Simulation summary

A sheet of AlFeP2S6 (+1.2% uniaxial strain along a shortest lattice vector) was studied in PBEsol, where its magnetization M equals 0.3 μB/atom. Within HSEsol, KLiMn3O6 [C2] (remark: doubtful: the run may have ended in a false, metastable or unconverged electronic or spin state) is found to have a magnetization M of 0.5 μB/atom.